ordered Al0.5In0.5P (space group Cm)
functional: LAK
remark: doubtful: it includes the strain energy of another functional's geometry
mixing energy relative to InP and AlP in the P63mc structure: 6.892 meV per atom